Q: What does r2SCAN meta-GGA give for the (01-12) surface of FeCrO3 (R-3)?
A: The surface energy is 1.42 J/m^2.